DFT results

1. CaGa₂SiN₄ in I4̄2m, under 6 GPa: HSE03 theoretical lowest direct bandgap 3.356 eV
2. RbBaBO₃ in C2/m: r²SCAN+D3(BJ) (remark: doubtful) hole eff. mass (directional harmonic avg.) 3.836 m₀
3. Cd₂Cl₃Br in Pmm2: rVV10 minimum optical phonon frequency ω_min at the Γ point (imaginary modes negative) 39.65 cm-1
4. Li2CdSiTe4 in I-42m: hybrid DFT (HSE06) (remark: doubtful) hole eff. mass (directional harmonic avg.) 0.430 m₀
5. Ca₆SnO₈ in Fm3̄m: DFT-PBEsol hole eff. mass (directional harmonic avg.) 1.049 m₀, G_VRH 68.22 GPa, Hill-averaged Young's modulus 168.4 GPa, C11 199.6 GPa, C12 58.75 GPa
6. Ga₃Al₂P₃As₂ in R3m: DFT-PBEsol shear sound speed (polycrystalline) 3.421 km s⁻¹, θD from elastic constants 408.6 K
7. Co₂CuAl in I4/mmm: DFT-PBEsol minimum optical phonon frequency ω_min at the Γ point (imaginary modes negative) 173.3 cm-1
8. Zn₅GaSn in P4/mmm: DFT-PBEsol near-Fermi-level density of states (DOS, window half-width ≈ 0.2 eV) 0.330 states/eV per atom
9. δ-Pd2Al3 in P-3m1, at 4.5 GPa: DFT (r2SCAN) (remark: without LO-TO splitting) maximum zone-center phonon frequency (no LO-TO splitting) 357 cm-1
10. IrAgCu2Al4 in P3m1: DFT-PBEsol C33 243.9 GPa, C44 50.44 GPa, isotropic Poisson ratio (VRH) 0.336, longitudinal wave velocity of the polycrystalline aggregate 5.222 km s⁻¹, shear sound speed (polycrystalline) 2.596 km s⁻¹, θD from elastic constants 352.9 K
11. HfZr4Se10 in P-3m1: optB86b-vdW theoretical Eg 0.3 eV
12. MgNbNi₂ in P4/mmm: DFT (r2SCAN) heat of formation -0.1 eV atom⁻¹